When WOF4 (I4) is calculated with r²SCAN+rVV10, the B/G is 1.34, the longitudinal speed of sound is 2.88 km/s, the shear wave velocity is 1.76 km/s, the vm is 1.95 km/s, the θ_Debye is 245 K and the minimum lattice contribution to the thermal conductivity is 0.64 W m-1 K-1.

We ran HSE06 on the Mg-Pd-Sn compound Mg₂Pd₉Sn (#107) and found that its computed electronic band gap is 0.00 eV.

When the Sr-Rh-Pt-Ga compound SrRhPtGa₂ (#119) is calculated with r²SCAN, the reflectivity for light of wavelength 450 nm is 50 %, the reflectivity for light of wavelength 550 nm is 59 %, the reflectivity for light of wavelength 633 nm is 58 % and the reflectivity for light of wavelength 650 nm is 56 %.

When KAuH2 (Pnma) is calculated with r²SCAN, the convex hull distance ΔE_hull is 22 meV/atom, the crystal binding energy relative to isolated atoms is 2.52 eV/atom, the D_calc is 5.07 g/cm3 and the ΔHf (incl. SOC) is -0.285 eV/atom.